Simulation summary

Q: What does SOGGA give for the (11-20) face of SnGe8C in No. 160 (7.9 Å slab) (remark: doubtful: it includes the strain energy of another functional's geometry)?
A: The surface energy is 0.75 J/m2.

Task: estimate the rVV10 result for Ga5CdIn2Se6S2 in No. 160 (dopants close together) (remark: doubtful: the reference from which the result counts may be unsound).
Answer: interaction energy of the pair (negative for attraction) -0.314 eV